tetragonal TbNi2B2C in I4/mmm, no. 139; DFT (LDA); average DOS within approximately ±0.2 eV of the Fermi level 1.845 states/eV per atom; spin polarisation in the vicinity of the Fermi level -78.58 %; largest local spin magnetic moment μ_spin 5.820 μB
Hf3CoRu2B3 in Amm2, -1% biaxial strain in the (100) plane; DFT-PBE; average DOS within approximately ±0.2 eV of the Fermi level 0.296 states/eV per atom
hexagonal MoP in P63/mmc, no. 194; DFT-PBE; average DOS within approximately ±0.2 eV of the Fermi level 0.422 states/eV per atom; mean Fermi speed 6.078 10⁵ m/s
Ta5NbN3 in Cm, -2% biaxial strain in the (001) plane; DFT-r2SCAN; average DOS within approximately ±0.2 eV of the Fermi level 0.334 states/eV per atom; mean in-plane stress σ_∥ (positive = tensile) -10.29 GPa